Simulation summary

The reaction N-[C3H7Cl2Si]* + Ru(EtCp)2 → N-Ru(EtCp)* + [C3H7Cl2Si]EtCp (Ru(EtCp)2 = bis(ethylcyclopentadienyl)ruthenium) at a full inhibitor layer of trichloro(propyl)silane (bound by Si(nPr)Cl3 + H* → SiC3H7Cl2* + HCl; 2.6 per nm²) on a-Si3N4 with 4.3 NH2/nm² and 4.3 NH/nm² (1.16 nm² supercell) was studied in optB88-vdW//r2SCAN+rVV10 (remark: not checked against measurements; from a constrained structure, not a true saddle; its edge-sharing tetrahedra may be unusually reactive; one patch of a glass that a learned potential made; the slab has a lower form), where its transition-state energy (relative to the separated reactants) equals 5.05 eV and its activation barrier (from the adsorbed state) equals 6.23 eV.
The reaction Al-O + H2 → Al-H + H-O of one molecule with one Al-O bond in amorphous Al2O3 (at one 1.83 Å bond picked as typical, with the attacked Al bonded to 5 O, and the leaving O to 3 Al at angles of 98° and 107° to the bond) was studied in r2SCAN on r2SCAN+rVV10 geometries (remark: barely checked against measurements; a learned potential made the glass; probably about 0.2 eV too low, to judge by coupled cluster on molecules; the search is unsure in glasses with a metal), where its transition-state energy (relative to the free gas and the empty glass) equals 2.71 eV.
The reaction O-[C3H9Si]* + Ta(NtBu)(NMe2)3 → O-Ta(NtBu)(NMe2)2* + [C3H9Si]NMe2 (Ta(NtBu)(NMe2)3 = (tert-butylimido)tris(dimethylamido)tantalum) at a full inhibitor layer of (dimethylamino)trimethylsilane (bound by SiMe3(NMe2) + H* → SiC3H9* + C2H7N; 0.7 per nm²) on methylated amorphous SiO2 (a model of SiOCH), with 2.8 Si-CH3 and 1.4 OH per nm² (1.45 nm² cell) was studied in rev-vdW-DF2//r2SCAN+rVV10 (remark: not checked against measurements; from a constrained structure, not a true saddle; one patch of a glass that a learned potential made; the slab may have a lower form), where its transition-state energy (relative to the separated reactants) equals 1.06 eV and its activation barrier (from the adsorbed state) equals 1.92 eV.
Within r2SCAN+rVV10, the reaction [C5H6O2]H* + Hf(MeCp)2Me(OMe) → [C5H6O2]Hf(MeCp)2(OMe)* + CH4 (Hf(MeCp)2Me(OMe) = methoxo(methyl)bis(methylcyclopentadienyl)hafnium) at a full inhibitor layer of acetylacetone (enol) (bound by Hacac → C5H7O2* + ½ H2; 2.5 per nm²), less one molecule per cell, on Ru(0001) (clean surface) (1.57 nm² supercell) (remark: not checked against measurements) is found to have a transition-state energy (relative to the separated reactants) of 0.33 eV, an activation barrier (from the adsorbed state) of 1.62 eV, a reaction energy (from the separated reactants to the adsorbed products) of -2.28 eV and a reaction energy (from the separated reactants to the separated products) of -2.10 eV.
Within optB88-vdW//r2SCAN+rVV10, the reaction Hf(NEtMe)4 → Hf(NEtMe)3* + NEtMe* (Hf(NEtMe)4 = tetrakis(ethylmethylamido)hafnium) at a full inhibitor layer of ethanol (bound by EtOH → C2H5O* + ½ H2; 6.7 per nm²) on W(110) (clean surface) (1.48 nm² supercell) (remark: not checked against measurements; from a constrained structure, not a true saddle; the inhibitors move aside, over an unknown barrier) is found to have a transition-state energy (relative to the separated reactants) of 4.80 eV, an activation barrier (from the adsorbed state) of 5.80 eV and a shift of the transition-state energy by the inhibitor (inhibited less uninhibited surface, each at its best site) of 7.48 eV.
Within r2SCAN+rVV10, the reaction Ru(tmm)(CO)3 → C7H5O3Ru* + H* (by C-H scission; Ru(tmm)(CO)3 = tricarbonyl(trimethylenemethane)ruthenium) at a full inhibitor layer of ethanol (bound by EtOH → C2H5O* + ½ H2; 5.9 per nm²) on Mo(110) (clean surface) (1.54 nm² supercell) (remark: not checked against measurements; an unconfirmed saddle; the inhibitors move aside, over an unknown barrier) is found to have a transition-state energy (relative to the separated reactants) of 0.05 eV, an activation barrier (from the adsorbed state) of 0.54 eV and a shift of the transition-state energy by the inhibitor (inhibited less uninhibited surface, each at its best site) of 5.24 eV.
The reaction RuO4 → RuO3* + O* at a full inhibitor layer of HCOOH (bound by HCOOH → CHO2* + ½ H2; 5.6 per nm²), less one molecule per cell, on bare (100) face of TiN (1.78 nm² supercell) was studied in r2SCAN+rVV10 (remark: not checked against measurements), where its transition-state energy (relative to the separated reactants) equals -4.09 eV, its activation barrier (from the adsorbed state) equals 0.68 eV, its shift of the transition-state energy by the inhibitor (inhibited less uninhibited surface, each at its best site) equals 2.90 eV and its reaction energy (from the separated reactants to the adsorbed products) equals -4.15 eV.
The reaction HfCl4 → HfCl3* + Cl* at a full inhibitor layer of (dimethylamino)trimethylsilane (bound by SiMe3(NMe2) → SiC3H9* + C2H6N*; 0.8 per nm²) on bare a-HfO2 (1.19 nm² supercell) was studied in ωB97M-V//r2SCAN+rVV10 (remark: not checked against measurements; from a constrained structure, not a true saddle; one patch of a glass that a learned potential made), where its transition-state energy (relative to the separated reactants) equals -3.44 eV, its activation barrier (from the adsorbed state) equals 0.01 eV and its shift of the transition-state energy by the inhibitor (inhibited less uninhibited surface, each at its best site) equals 0.49 eV.
The reaction [C6H6N]* + Hf(OiPr)4 → OiPr* + [C6H6N]Hf(OiPr)3 (Hf(OiPr)4 = tetraisopropoxohafnium) at a full inhibitor layer of aniline (bound by aniline → C6H6N* + ½ H2; 5.4 per nm²) on Cu(111) (clean surface) (1.48 nm² supercell) was studied in rev-vdW-DF2//r2SCAN+rVV10 (remark: not checked against measurements; a surface atom is drawn up, over an unknown barrier; an inhibitor lifts off the surface, over an unknown barrier; an unconfirmed saddle), where its transition-state energy (relative to the separated reactants) equals 1.08 eV and its activation barrier (from the adsorbed state) equals 1.81 eV.